Calculated properties

r²SCAN run on HgCd₂O₃ (space group R3̄m, rhombohedral) finished: E_f = -0.98 eV atom⁻¹